Cu5Sb4Te5 (space group Imm2) was studied in r²SCAN, where its ρ equals 6.14 g/cm³, its energy relative to the most stable decomposition products equals -3 meV atom⁻¹, its cohesive energy equals 3.01 eV atom⁻¹ and its DOS at the Fermi level equals 0.23 per eV per atom.
CsNa3Li12Ge4O16 (space group I4/m) was studied in r²SCAN, where its ρ equals 3.44 g/cm³, its energy relative to the most stable decomposition products equals 1 meV atom⁻¹ and its cohesive energy equals 4.41 eV atom⁻¹.